Simulation summary

Compound  Symmetry  Functional  Result
BaSnTe3  C2/m  r2SCAN+rVV10  Bader partial charge averaged over Ba sites 1.44 e; Bader partial charge averaged over Sn sites 0.80 e; Bader partial charge averaged over Te sites -0.75 e
V4MnRu  Cmmm  DFT-r2SCAN  V/N 13.0 Å³ per atom